Calculated properties

Formula  Case  Functional  Remark  Energy of the doublet relative to the sextet [kJ/mol]  Energy of the quartet relative to the sextet [kJ/mol]
gaseous Fe(hfac)3  hfac: hexafluoroacetylacetonato  ωB97M(2)//PBE0-D3(BJ)  a ground state's spin is unsure  -22.9  41.8
gaseous Fe(Me-amd)3  Me-amd: N,N'-dimethylacetamidinato  PBE0-D3(BJ)  a ground state's spin is unsure  21.4  47.0
gaseous Fe(iPr-amd)3  iPr-amd: N,N'-diisopropylacetamidinato  PBE0-D3(BJ)  a ground state's spin is unsure  44.1  56.6